## monoclinic gallium oxide, N_O, -1 charge state, 4-fold coordinated O site, Cs symmetry
HSE06 at r2SCAN's lattice results
minimum N-Ga bond distance at the defect site: 1.850 angstrom